Crystal & Symmetry & System & Theory & Density of states N(E) averaged over approximately E$_{F}$ ± 0.4 eV [states/eV per atom] \\
\hline
Hf$_{4}$BC$_{3}$ & No. 221 & neutral V$_\text{Hf}$ defect (next to 6 C), 32-atom cell & rSCAN & 0.346 \\